DFT results

Task: estimate the PET-OMat-S (machine-learned potential) result for Rh2I5Br in Cm, No. 8 (remark: doubtful: it includes the strain energy of another functional's geometry).
Answer: ΔEf -0.44 eV per atom